Calculated properties

| Compound | Symmetry | System | Functional | Result |
|---|---|---|---|---|
| Cu2Ga2STe3 | C2, No. 5 | - | PET-MAD-S 1.6 (machine-learned potential) | V/N 25.0 Å³ per atom |
| Hf2RuN3 | Immm, No. 71 | - | DFT (LDA) | V/N 10.6 Å³ per atom |
| Y6BiO12 | R-3 | - | r2SCAN+SOC | density of states within about 0.4 eV of the Fermi energy 0.585 states/eV per atom |
| Al5PAsSb3 | Imm2, No. 44 | at 3 GPa | DFT-r2SCAN | largest As–ligand distance in the first coordination shell 2.466 Å; ΔV/V -4.151 % |